BaAl4SnTe8 in C2 by DFT (r2SCAN) -> B0 18 GPa
RbHgCdF6 in F-43m, no. 216 by DFT (r2SCAN) -> B0 68 GPa
Ba2LaNbO6 in P2_1/c, no. 14, temperature: 600 by Boltzmann equation in r²SCAN -> average phonon broadening relative to mode frequency at 600 K from the BTE with the r2SCAN functional 20.97 %
(NO)(BF4) (nitrosonium tetrafluoroborate) in P2_12_12_1, no. 19 by r²SCAN+rVV10 -> formation energy per atom -2.1 eV per atom
K2Ba7(O2)8 in P-1, temperature: 300 by Boltzmann equation in r²SCAN -> average phonon broadening relative to mode frequency at 300 K from the BTE with the r2SCAN functional 9.12 %
MgZnSi2P4 in P222_1, no. 17 by r²SCAN+rVV10 -> atomic volume 20 Å3/atom
Sc2ZrTe3 in R-3m by r²SCAN+rVV10 -> atomic volume 25 Å3/atom
Mn3Co4Ge(100) surface in I4/mmm, no. 139 by DFT (r2SCAN) -> electron work function 4.5 eV
Ba3Ru2O10 in P3, no. 143, temperature: 300 by DFT (r2SCAN) (remark: without scattering by spins) -> r2SCAN-BTE phonon thermal conductivity at 300 K, maximised over all directions 0.48 W/m-K, κL (avg., isotopically pure, 300 K, r2SCAN-BTE) 0.45 W/m-K, lattice contribution to the thermal conductivity along a at 300 K (Boltzmann transport, r2SCAN functional) 0.43 W/m-K, κL along b at 300 K (r2SCAN, phonon BTE) 0.43 W/m-K, c-axis lattice thermal conductivity at 300 K from the Boltzmann transport equation with r2SCAN 0.48 W/m-K
MgZn2As2 in P-3m1 by r²SCAN+rVV10 -> modulus of elasticity in shear 37 GPa, tensile modulus 96 GPa
OsSiS in Pmn2_1, no. 31 by hybrid DFT (HSE06) -> calculated Eg^dir 1.81 eV, calculated band gap in the presence of spin-orbit coupling 1.23 eV, density 9.20 g/cm3, energy relative to competing phases 105 meV/atom
AgTe2 in P-3m1, no. 164 by r²SCAN+D4 -> spin polarization of the current (negative for minority spin) 0.00 %, Fermi velocity (RMS average) 10.15 10⁵ m/s, ωp,a 6.47 eV, plasma frequency ωp along b 6.47 eV, unscreened plasma frequency along c 7.77 eV, smallest principal value of the plasma frequency tensor 6.47 eV
KAuS in Cmcm, no. 63 by DFT (r2SCAN) -> modulus of elasticity in shear 8 GPa, tensile modulus 22 GPa
AgPtRhO4 in Imma, no. 74 by DFT (r2SCAN) -> formation energy per atom -0.6 eV per atom
Li2BaTb3ScTe6 in R3m, no. 160 by DFT (r2SCAN) -> width of the photon-energy range with indefinite permittivity 0.14 eV, C* (CIE L*C*h) 20, L* colour parameter 40, colour coordinate a* 14, b* -14, lowest principal plasma energy 0.37 eV
BeP2 (beryllium diphosphide) in P2_1/c, no. 14, carriers: electrons by a thermal average over PBEsol's bands (fitted to HSE06's) -> electron conductivity mass m*c from the HSE06 band structure 0.489 m0